Calculated properties

Task: estimate the r²SCAN result for Ni at the Σ27 (115)[1-10] symmetric tilt grain boundary in fcc Cu (one solute atom per 1.00 nm²) (remark: this method missed its lab check).
Answer: minimum segregation energy over all sites, relative to a substitutional site in bulk Cu (negative if bound) -0.03 eV

Q: What does GGA-PBEsol give for Sb/N co-substituted rutile TiO2 (1 Ti-site Sb and 1 O-site N per 16 f.u.) (stress-free monoclinic cell (Cm), most stable ordering examined, axes of the rutile prototype with a ≤ b, constant-strain values for one domain at 0 K) (remark: the same calculation in r2SCAN+rVV10 missed its lab check; functionals disagree on whether it's polar; seems to include a switch that may be irreversible; the cell is polar, so this may be a frozen ferroelectric's response; undoped rutile TiO2 comes out much too soft)?
A: The differential permittivity along c averaged over fields from −1 to +1 MV/cm is 325, the field-induced polarization at 1 MV/cm along c (stiffer field polarity) is 17.35 μC cm⁻², the energy-storage density W at E = 1 MV/cm (E ∥ c, stiffer polarity) is 7.41 J/cm³, the induced dipole moment per unit volume at 1 MV/cm along +c or −c, whichever is dielectrically softer is 39.98 μC cm⁻² and the stored energy density W at E = 1 MV/cm (E ∥ c, softer sense) is 7.56 J/cm³.

Q: What does r²SCAN give for Ni on Mg's site in MgO in Fm-3m (in its lowest form at each charge) (remark: not checked against measurements)?
A: The relaxation volume ΔV_rel of the 0 charge state is -0.7 Å³.

Q: What does GGA-PBEsol give for monoclinic (P21/c) HfO2 with Gd on 12.5% of the cation sites, Si on 6.25% of the cation sites and compensating vacancies on 3.12% of the O sites (stress-free, one quasi-random Hf26Gd4Si2O62 cell) (remark: not checked against measurements; the polar phase is strongly distorted)?
A: The ΔE vs. Pca2_1 is -19.0 meV per formula unit.

Q: What does transition-state theory on r2SCAN+rVV10 give for the reaction Si-O + H2S → Si-SH + H-O of one molecule with one Si-O bond in amorphous fluorinated silicon oxide (SiOF) with 7 at.% fluorine (simulation cell Si36F8O68) (single reaction site picked for a low TS: breaking bond 1.63 Å, first shell of attacked Si 4 O, first shell of leaving O 2 Si, angle at leaving atom 132°) (remark: not checked against measurements; the glass is a bond-switching model; may be several orders of magnitude too high; the highest of 2 saddles; rough, as the saddle's unstable mode wasn't resolved; no tunnelling or back reaction)?
A: The log10 of the reaction rate constant k in s⁻¹ at 25 °C, starting from the molecular precursor state beside the bond is -19.4 and the log10 of the reaction rate per bond in s⁻¹ at 25 °C, in equilibrium with the gas at 1 bar is -19.4.

Task: estimate the r2SCAN ΔSCF on r2SCAN+rVV10 geometries result for an O atom (in C9H21O3Ti; bonded to C and Ti, and to Zn of the surface; one of 2 alike) of the adsorbed product of the step Ti(OiPr)4 → Ti(OiPr)3* + OiPr* on pristine (10-10)-oriented slab of wurtzite-phase ZnO (areal coverage of 0.75 per square nanometer) (remark: not checked against measurements; the product may have lower forms).
Answer: O 1s core-level shift (CLS) vs. O bonded to C and Ti in gas-phase Ti(OiPr)4 0.17 eV, initial-state part of the O 1s shift (relative to O bonded to C and Ti in gaseous Ti(OiPr)4) 1.36 eV and final-state (screening) part of the O 1s shift (relative to O bonded to C and Ti in gaseous Ti(OiPr)4) -1.19 eV

Task: estimate the rev-vdW-DF2//r2SCAN+rVV10 result for the removal of one surface atom as GaBr3(g) on GaN(0001) having three Ga–OH and one Ga–H2O per four top-layer Ga atoms, with 5.7 Ga–OH per nm² then converted to Ga–Br (1.05 nm² supercell) (remark: not checked against measurements; a rebuilt layer, which a real surface needn't reach; an upper bound; the polar slab has an unscreened field; the starting surface has a lower form).
Answer: energy of removal at the most favourable site found, using surface ligands where any are needed 5.19 eV

Task: estimate the DD-PBE0 on HSE06 geometries result for P on Si's site next to a vacancy of Zr in ZrSiO4 in I41/amd (charge 0, spin 1/2, about C1 symmetry) (remark: this charge is never the stable one).
Answer: total net spin on oxygen atoms 1.01 electrons, total net spin on phosphorus atoms 0.00 electrons, total net spin on silicon atoms 0.00 electrons and total net spin on zirconium atoms -0.01 electrons

Task: estimate the result of a mean-field microkinetic model on RPBE//rev-vdW-DF2 (worse than guessing on published processes) for two-step iridium thermal ALD on an Ir(211) substrate with an Ir(hfacac)(CO)2–N2H4 pulse sequence (doses: 10 Pa for 2 s then 100 Pa for 10 s, with 5 s purges, hfac: hexafluoroacetylacetonate) (remark: this model missed its lab check; every site acts as a step edge in the model; the precursor already loosens a ligand as it lands; the model has no sink for the precursor's carbon, so any that stays limits growth).
Answer: minimum ALD-window substrate temperature (50–400 °C scanned) 250 °C

Task: estimate the HSE06 ΔSCF on r2SCAN+rVV10 geometries result for an Al atom (in CH3Al; bonded to C, and to 3 O of the surface) of the adsorbed product of the step O-H* + O-AlMe2* → (O)2AlMe* + CH4 (earlier: AlMe3 monomer binds at O-H and loses Me as CH4) on hydroxylated hexagonal La2O3(0001) (10.0 OH/nm²) (areal coverage of 0.83 per square nanometer) (remark: its lab check passed, but had no case like this; one of several forms of this termination; the surface is metastable, as it has a lower form; its calibration, in a metal, may not carry over; the product may have lower forms; a little less sure, as it converged slowly).
Answer: binding energy E_b of the aluminum 2p3/2 level with respect to the vacuum level of the surface without adsorbates (calibrated to one measured line) 76.18 eV

Q: What does PBEsol on r2SCAN geometries give for vacancy-mediated K diffusion in TaN in P-6m2 (replacing tantalum, with a tantalum-site vacancy as its partner) (remark: not checked against measurements; a structure wasn't relaxed in its final electronic state)?
A: The E_b(solute–vacancy), with E_b > 0 for attraction is 1.00 eV.

Task: estimate the HSE result for the tetragonal P42/nmc phase of HfO2 with Sr on 3.12% of the cation sublattice, 1.56% of O sites vacant for charge compensation and a further 1.56% vacant without compensation (fully relaxed, single Hf31SrO62 SQS) (remark: the same calculation in r2SCAN+rVV10 missed its lab check; the tetragonal cell is distorted, and is tetragonal only on average).
Answer: direction-averaged clamped-strain static permittivity 28.1, smallest principal component of the clamped static dielectric tensor 21.3, middle principal static relative permittivity at fixed strain 30.5 and highest principal component of the static clamped-strain permittivity 32.5

Q: What does harmonic transition-state theory on RPBE//rev-vdW-DF2 give for the reaction Al(CH3CH(CH2)CH3)2(hfac)* → Al(CH3CH(CH2)CH3)2* + hfac* on Al/Cu-terminated θ-CuAl2(101) (hfac: hexafluoroacetylacetonate) (remark: the surface itself rearranges; DFT didn't follow the whole path)?
A: The log10 of the reverse rate constant in s⁻¹ at 300 °C, per site at unit coverages is 12.8 and the log10 of the reaction probability per incident gas molecule at 300 °C is -15.1.

Q: What does HSE06 on r2SCAN geometries give for an O atom (bonded to 2 In and 2 Zn; 2.73 Å from the defect) at an O vacancy (charge +2; the missing O was bonded to 1 In and 3 Zn; nearest metals Zn at 2.2 Å, In at 2.3 Å, Zn at 2.3 Å, Zn at 2.5 Å and Zn at 3.3 Å) in amorphous In-Zn-O with In:Zn = 1:5 (remark: such values missed their lab check; a learned potential made the glass)?
A: The ¹⁷O NMR quadrupolar coupling parameter C_Q is 2.96 MHz.

Task: estimate the r2SCAN on HSE06 geometries result for interstitial Ir in α-Al2O3 in R-3c (charge 0, spin 1/2, about C1 symmetry, nucleus: O with 4 Al at 1.91 to 2.04 Å and 1 Ir at 2.36 Å, 2.36 Å from the atom with the most spin) (remark: this charge is never the stable one).
Answer: ¹⁷O quadrupolar coupling constant C_Q 2.06 MHz and atomic spin population (Voronoi partitioning) 0.071 electrons

Task: estimate the rev-vdW-DF2 result for the loss of one H atom from adsorbed CHCCHC to the Al/Ru-terminated RuAl(110) surface, leaving CCHCC* and H* (remark: not checked against measurements).
Answer: energy of reaction with all species adsorbed separately 0.03 eV

Q: What does HSE give for Al-site Pd in yttrium aluminum garnet (Y3Al5O12) (at the 16a Wyckoff position with 6 O nearest neighbours, average distance 1.92 Å)?
A: The nearest-neighbour Pd–O distance, charge state -2 is 2.22 Å, the off-centre displacement of the Pd atom at charge -2 is 0.01 Å, the nearest-neighbour Pd–O distance, charge state -3 is 2.05 Å and the off-centre displacement of the Pd atom at charge -3 is 1.05 Å.

Task: estimate the r2SCAN+rVV10 result for I/Si(100), coverage 8.5 I nm⁻², adsorbed on the clean p(2×2) buckled-dimer reconstruction (1.18 nm² supercell) (remark: a rebuilt layer, which a real surface needn't reach).
Answer: q_I from Bader charge analysis, averaged over added I with 1 Si in the first coordination shell -0.51 e and d_I-Si (avg.), added I bound to 1 Si 2.467 Å

Q: What does GGA-PBEsol give for a single gold adatom on titanium (0001) subjected to 3% in-plane biaxial compression (remark: the same calculation in r2SCAN+rVV10 missed its lab check on metal adatoms; the program warned about an electronic state; the clean slab's structure differs between functionals)?
A: The adatom adsorption energy, E_ads = E(slab+atom) − E(slab) − E(atom) is -4.740 eV.

Task: estimate the r²SCAN result for an O vacancy holding one H in amorphous In-Nb oxide (In:Nb = 5:1) (charge -1, with H bonded to Nb at 1.82 Å, and 2.31 Å from the nearest O) (remark: a learned potential made the glass; this method's wavenumbers just missed their lab check).
Answer: highest harmonic wavenumber of H 1483 1/cm and Bader net charge on hydrogen -0.43 e

Task: estimate the harmonic transition-state theory on optB88-vdW//rev-vdW-DF2 result for the cleavage of Al(CH3)2Cl2* into Al(CH3)2Cl* and Cl* on Al/Cu-terminated η2-CuAl(001) (setting with b shortest and a longest) (remark: the same calculation in rev-vdW-DF2 missed its lab check on barriers; no saddle, as the path falls straight to the products).
Answer: log₁₀ of the forward rate constant k_f (s⁻¹) at 200 °C 12.1, log₁₀ of the forward rate constant k_f (s⁻¹) at 300 °C 12.1, log₁₀ of the forward rate constant k_f (s⁻¹) at 400 °C 12.1 and log10 of the reverse rate constant in s⁻¹ at 300 °C, per site at unit coverages 11.4

Q: What does rev-vdW-DF2 give for the band of the torsion of OH bonded to Hf (one mode per cell) at the reacting site after the step Hf-O-H* + AlMe3 → Hf-O-AlMe2* + CH4 (earlier: HfCl4 binds at O-H and loses Cl as HCl, then H2O replaces the grafted group's Cl with OH, releasing HCl (three times)) on alpha-cristobalite SiO2 (101) surface carrying 4.9 × 10¹⁴ single silanols/cm² (1.6 nm² surface cell) (remark: not checked against measurements; the product may have lower forms; less sure, as it couples to atoms that were held)?
A: The infrared band strength per cell for out-of-plane polarisation is 8.8 km/mol.

Q: What does LAK on r2SCAN geometries give for an O atom (bonded to 1 In and 3 Zn; 3.16 Å from the defect) at interstitial H (charge -1; as a hydroxyl; nearest metals Zn at 2.6 Å, In at 2.7 Å, Ga at 2.8 Å, Zn at 2.8 Å and In at 2.8 Å) in amorphous In-Ga-Zn-O (In:Ga:Zn = 5:1:6) (remark: such values missed their lab check; a learned potential made the glass; it may ionize in a larger cell; metals trap two of the electrons, and in HSE06 such forms are almost never as stable as charge +1; the sign means little, as η is near 1)?
A: The ¹⁷O NMR quadrupolar coupling parameter C_Q is 2.94 MHz.

Task: estimate the G0W0@ωB97X-D3(BJ)//ωB97X-D3(BJ) result for gaseous RhCp(C2H4)2 (name: (cyclopentadienyl)bis(ethylene)rhodium) (remark: not checked against measurements).
Answer: BE of occupied level 7 (levels counted from the highest, degeneracies grouped) 10.5 eV, BE of occupied level 8 (levels counted from the highest, degeneracies grouped) 10.7 eV, BE of occupied level 9 (levels counted from the highest, degeneracies grouped) 12.0 eV, BE of occupied level 10 (levels counted from the highest, degeneracies grouped) 12.8 eV, BE of occupied level 11 (levels counted from the highest, degeneracies grouped) 13.2 eV and BE of occupied level 12 (levels counted from the highest, degeneracies grouped) 13.5 eV

Q: What does DFT-LDA give for polar orthorhombic (Pca21) Hf0.5Zr0.5O2 with Sr on 3.12% of the cation sites and compensating vacancies on 1.56% of the O sites (lattice-matched to the polar phase's (001) plane under -3% biaxial strain, own minimum-energy orientation, cation disorder from a single Zr16Hf15SrO63 SQS) (remark: not checked against measurements)?
A: The shortest lattice parameter of the pseudocubic cell is 4.853 Å, the second-longest pseudocubic lattice parameter is 5.051 Å and the longest pseudocubic lattice parameter is 5.269 Å.

Task: estimate the r2SCAN on r2SCAN+rVV10 geometries result for a Co atom (in C5H5Co; bonded to 5 C, and to 2 O of the surface) of the adsorbed product of the step O-H* + CoCp2 → O-Co(C5H5)* + CpH on hydroxylated (-111) face of monoclinic-phase HfO2 bearing 2.3 terminal and 2.3 bridging OH groups per square nanometer (areal coverage of 0.76 per square nanometer) (remark: the product may have lower forms; less sure, as electrons probably drifted into a level that the hole pulls down).
Answer: Bader charge of Co with the core hole (hole charge included) 0.75 e, Co local magnetic moment (spin part, with core hole) 0.51 μB and ΔN_Bader of the adsorbate (core-hole state minus ground state, overestimates charge transfer) 0.46

Task: estimate the r²SCAN result for Ti migration along the coincidence-lattice interface of Cu(111) with Si-terminated 3C-SiC(111) (13:9 supercell match, relative rotation 13.9°, with the strain (-1.4% and -1.4%) applied to SiC) (remark: this method missed its lab check; an idealized interface).
Answer: activation energy for migration of the Ti–vacancy pair on Cu sites along [-101] 1.39 eV and activation energy for migration of the Ti–vacancy pair on Cu sites along [1-21] 1.39 eV

Q: What does RPBE on r2SCAN geometries give for one impact of a neutral 25 eV Ne atom on bare (110) face of Mo (0 K slab, normal-incidence trajectory whose line lies 0.87 Å from one Mo at the top and 0.84 Å from another Mo 2.1 Å under the top, taken at the projectile's force maximum) (remark: not checked against measurements; one trajectory, not a mean)?
A: The PE vs. resting slab + distant projectile is 16.45 eV.

Task: estimate the ωB97M-V/SMD//B3LYP-D4 result for the aqueous cleavage of the Ge-Ge bond of Ge(OH)2F-GeH3 (a cluster model of germanium) by F⁻ (3 further explicit waters, etchant at 1 mol/L, an alternative to the lowest path found, associative path) (remark: this method missed its lab check; ωB97M-V's barriers for Ge and SiGe are far above those from measured etch rates).
Answer: ΔG‡(25 °C, largest rise from reactants or any earlier minimum) 140.9 kJ/mol

Q: What does HSE give for O-site F paired with O-site N in HfSiO4 in I4_1/amd (charge -1, spin 1/2, about Cs symmetry, nucleus: O with 1 Si at 1.65 Å and 2 Hf at 2.08 to 2.25 Å, 1.65 Å from the atom with the most spin, mean of 2 alike) (remark: this charge is never the stable one)?
A: The isotropic hyperfine interaction with the oxygen-17 nucleus is -33.6 MHz, the axial component of the ¹⁷O hyperfine tensor, (A∥ − A_iso)/2 is -7.02 MHz, the atomic spin population (Voronoi partitioning) is 0.046 electrons, the spin-up minus spin-down s occupation in the atom's PAW sphere is 0.004 electrons and the integrated p spin density inside the atomic PAW sphere is 0.030 electrons.

Task: estimate the DD-PBE0 on HSE06 geometries result for Mn on Zr's site in monoclinic ZrO2 in P21/c (charge +2, spin 1/2, about C1 symmetry, nucleus: Zr with 7 O at 2.03 to 2.33 Å, 3.94 Å from the atom with the most spin) (remark: hardly checked against measurements for such a metal; the ground state is unsure; may be spin-contaminated; the isotropic part lacks core polarization).
Answer: ⁹¹Zr anisotropic hyperfine coupling constant b (A∥ = a + 2b) -1.06 MHz

Q: What does r2SCAN+rVV10 give for a 2-atom Sb cluster on bare InP(110) (lowest heaped or upright form)?
A: The shortest Sb-Sb bond length in the cluster is 2.75 Å, the d_min to surface P is 2.60 Å, the net Bader charge of the cluster is -0.01 e, the cluster net spin magnetic moment from Hirshfeld analysis is 1.7 μB and the adhesion energy of the cluster to the support, without cluster relaxation energy (positive = attractive) is 1.32 eV.